Simulation summary

formula & space group & system & theory & remark & surface formation energy [J/m²] \\
\hline
Ga$_{2}$InB$_{2}$Sb$_{5}$(11-20) & R3m, No. 160 & 8.2 Å thin film & DFT-r2SCAN & - & 0.36 \\
PbLi$_{2}$Na$_{2}$Sb$_{2}$(0001) & R-3m, No. 166 & 8.4 Å thin film & MS2 & doubtful: it includes the strain energy of another functional's geometry & 0.23 \\
CeRuAsO & P4/nmm & (101) surface, 10.8 Å film & DFT-r2SCAN & doubtful: it includes the strain energy of another functional's geometry & 1.39 \\
LiSnBr3 & P21/m & (010) surface, 6.5 Å film & PET-OMat-S (machine-learned potential) & - & 0.15 \\
AlGaInAs$_{3}$(11-20) & P3m1, No. 156 & 10.3 Å thin film & SCAN & doubtful: it includes the strain energy of another functional's geometry & 0.66 \\
AuNiY(001) & P2$_{1}$/c, No. 14 & 13.7 Å thin film & MACE-MPA-0 (machine-learned potential) & - & 1.22 \\
double perovskite NbAlCa$_{2}$O$_{6}$(010) & - & 10.8 Å thin film & DFT-HSE06 & - & 1.41 \\
VNb$_{2}$Ti(110) & F-43m, No. 216 & 9.0 Å thin film & BEEF-vdW & doubtful: it includes the strain energy of another functional's geometry & 2.07 \\
M-type terbium tantalate(010) & - & 10.9 Å thin film & DFT-r2SCAN & doubtful: the cell isn't fully relaxed & 1.35 \\
Mo$_{5}$Nb(010) & C2/m, No. 12 & 4.5 Å thin film & DFT-r2SCAN & - & 2.89 \\
Ag$_{5}$Pd$_{4}$(001) & I4/mmm, No. 139 & 4.0 Å thin film & r2SCAN+D3(BJ) & - & 1.71 \\
Cu$_{2}$TlKCl$_{4}$(010) & I222, No. 23 & 18.4 Å thin film & DFT-r2SCAN & - & 0.20 \\
BiCuCa(110) & F-43m, No. 216 & 11.6 Å thin film & PBEsol+D3(BJ) & doubtful: it includes the strain energy of another functional's geometry & 1.26 \\
Mg4Cu2Zn & R-3m & (0001) surface, 7.0 Å film & DFT (LDA) & doubtful: it includes the strain energy of another functional's geometry & 0.93 \\
Pd$_{2}$PtTe$_{6}$(11-20) & R-3, No. 148 & 10.5 Å thin film & DFT-PBEsol & - & 0.58 \\
Al$_{3}$PAs$_{2}$(100) & C2, No. 5 & 17.8 Å thin film & r2SCAN+rVV10 & - & 1.06 \\